Computed values

According to HSE, substitutional arsenic next to interstitial silicon in silicon (Si) (most stable geometry for each charge state) (remark: the pair may not be bound; a charge isn't stable at this strain) has a charge transition level ε(+3/+1) relative to the VBM at +2% biaxial strain in the (001) plane, most favorable defect orientation of -0.072 eV.